Q: What does PBEsol give for tetragonal Al2PtNi (P4/mmm) (using the RuPtAl2 cell parameters)?
A: The lowest ω_opt(Γ) (< 0 if imaginary) is 102.1 cm⁻¹.

Task: estimate the rVV10 result for monoclinic ordered In1.5Al0.5S3 (Cm) (at 4 gigapascals).
Answer: lowest ω_opt(Γ) (< 0 if imaginary) -36.97 cm⁻¹

Q: What does r2SCAN give for InGa3AsBi3 (R3m) (on the lattice of InGa3AsSb3)?
A: The lowest ω_opt(Γ) (< 0 if imaginary) is 16.94 cm⁻¹.

Q: What does r2SCAN give for hexagonal CdCaOS (P63mc) (using the CaCdOSe cell parameters)?
A: The lowest ω_opt(Γ) (< 0 if imaginary) is 47.56 cm⁻¹, the mean electronic dielectric constant ε∞ is 4.539, the static refractive index n(0) averaged over directions is 2.130 and the optical birefringence (extraordinary minus ordinary) is -0.061.

Task: estimate the r2SCAN result for orthorhombic CuAgNiCo (Pmm2).
Answer: lowest ω_opt(Γ) (< 0 if imaginary) 95.25 cm⁻¹

Q: What does PET-OMat-S+D3(BJ) (machine-learned potential) give for monoclinic C2H6Zn (P21/c) (at 0.5 gigapascals)?
A: The lowest ω_opt(Γ) (< 0 if imaginary) is 66.89 cm⁻¹.

Q: What does PBEsol give for monoclinic ordered Nb0.4Ta0.6 (C2/m)?
A: The lowest ω_opt(Γ) (< 0 if imaginary) is 73.99 cm⁻¹.

Q: What does SevenNet-0 (machine-learned potential) give for Y4AuZn (P4/mmm)?
A: The lowest ω_opt(Γ) (< 0 if imaginary) is 35.82 cm⁻¹.

Q: What does r2SCAN give for trigonal Mg4Hg2SeTe5 (P3m1) (-0.8% axial strain in the [11-20] direction)?
A: The lowest ω_opt(Γ) (< 0 if imaginary) is 15.75 cm⁻¹.

Q: What does AM05 give for cubic GaCoOsTi (F-43m)?
A: The lowest ω_opt(Γ) (< 0 if imaginary) is 214.1 cm⁻¹.

Task: estimate the PBEsol result for trigonal ordered Mg1.5Zn0.5PtSi (P3m1).
Answer: lowest ω_opt(Γ) (< 0 if imaginary) 70.85 cm⁻¹, ab-plane electron-phonon resistivity at 300 K 15.42 μΩ cm, λe-ph 0.668 and electronic MFP λe (T = 300 K) 9.357 nm

Q: What does PET-OMat-S (machine-learned potential) give for Cr2Pt3 (I4/mmm)?
A: The lowest ω_opt(Γ) (< 0 if imaginary) is 69.30 cm⁻¹.

Task: estimate the r2SCAN result for Ni3Co (Pm-3m) (on the lattice of Ni3Sn) (remark: doubtful).
Answer: lowest ω_opt(Γ) (< 0 if imaginary) 148.8 cm⁻¹

Q: What does r2SCAN give for K3Ag3As2 (R-3m)?
A: The lowest ω_opt(Γ) (< 0 if imaginary) is 64.04 cm⁻¹, the mean electronic dielectric constant ε∞ is 7.243 and the static refractive index n(0) averaged over directions is 2.691.

Task: estimate the PET-OMat-S (machine-learned potential) result for tetragonal InLaZn2Si (I4mm).
Answer: lowest ω_opt(Γ) (< 0 if imaginary) 32.60 cm⁻¹

Q: What does SevenNet-l3i5 (machine-learned potential) give for Cd2AlBiO6 (R3)?
A: The lowest ω_opt(Γ) (< 0 if imaginary) is 80.13 cm⁻¹.

Q: What does PBEsol give for Pd7Fe (Fm-3m)?
A: The lowest ω_opt(Γ) (< 0 if imaginary) is 72.20 cm⁻¹.

Task: estimate the r2SCAN result for ZnInGaS4 (I-4).
Answer: lowest ω_opt(Γ) (< 0 if imaginary) 91.58 cm⁻¹, mean electronic dielectric constant ε∞ 5.538, static refractive index n(0) averaged over directions 2.353 and optical birefringence (extraordinary minus ordinary) -0.032

Q: What does r2SCAN give for orthorhombic CdMg2Se2Te (Cmc21)?
A: The lowest ω_opt(Γ) (< 0 if imaginary) is 41.26 cm⁻¹, the mean electronic dielectric constant ε∞ is 5.157 and the static refractive index n(0) averaged over directions is 2.271.

Q: What does rVV10 give for hexagonal TiSeTe (P63mc)?
A: The lowest ω_opt(Γ) (< 0 if imaginary) is 15.20 cm⁻¹.

Task: estimate the r2SCAN result for rhombohedral MoW4Ta2 (R-3m) (-0.8% axial strain in the [0001] direction).
Answer: lowest ω_opt(Γ) (< 0 if imaginary) 135.8 cm⁻¹

Q: What does PBEsol give for VRh3 (Pm-3m) (+1.5% uniaxial strain along [111])?
A: The lowest ω_opt(Γ) (< 0 if imaginary) is 104.2 cm⁻¹.

Q: What does r2SCAN give for tetragonal ZrAgRb2OF5 (I4mm) (using the Rb2NaZrOF5 cell parameters)?
A: The lowest ω_opt(Γ) (< 0 if imaginary) is -90.69 cm⁻¹, the mean electronic dielectric constant ε∞ is 2.598, the static refractive index n(0) averaged over directions is 1.612 and the optical birefringence (extraordinary minus ordinary) is 0.084.

Task: estimate the PBEsol result for trigonal ordered Sn0.0625Ge0.75Si0.1875 (P3m1) (-1.5% biaxial strain parallel to (0001)).
Answer: lowest ω_opt(Γ) (< 0 if imaginary) 30.42 cm⁻¹

Q: What does PET-MAD-S 1.6 (machine-learned potential) give for tetragonal Mo8W (I4/mmm) (+1.2% biaxial strain parallel to (100))?
A: The lowest ω_opt(Γ) (< 0 if imaginary) is 98.19 cm⁻¹.

Q: What does r2SCAN give for monoclinic InY5N6 (P2/m) (under biaxial strain of +2.4% in the (010) plane, other dimensions fixed)?
A: The lowest ω_opt(Γ) (< 0 if imaginary) is 59.40 cm⁻¹.

Q: What does r2SCAN give for orthorhombic BiCdMgLi2Sb (Pmm2)?
A: The lowest ω_opt(Γ) (< 0 if imaginary) is 50.80 cm⁻¹.

Task: estimate the r2SCAN result for tetragonal ordered FeSi0.5Ge0.5 (P4/mmm).
Answer: lowest ω_opt(Γ) (< 0 if imaginary) 197.8 cm⁻¹

Task: estimate the PBEsol result for anatase HfO2 (at 3 gigapascals).
Answer: lowest ω_opt(Γ) (< 0 if imaginary) 116.0 cm⁻¹

Task: estimate the PET-OMat-S (machine-learned potential) result for hexagonal BiAgSr (P63mc).
Answer: lowest ω_opt(Γ) (< 0 if imaginary) 42.25 cm⁻¹

Task: estimate the PBEsol result for monoclinic AuBaO2 (C2/m).
Answer: lowest ω_opt(Γ) (< 0 if imaginary) 43.86 cm⁻¹, κl,avg (300 K) 2.966 W m-1 K-1 and directionally averaged lattice thermal conductivity at 300 K without isotope scattering 2.973 W m-1 K-1

Q: What does PET-MAD-S 1.6+D3(BJ) (machine-learned potential) give for trigonal Bi2STeI2 (P3m1)?
A: The lowest ω_opt(Γ) (< 0 if imaginary) is 17.37 cm⁻¹.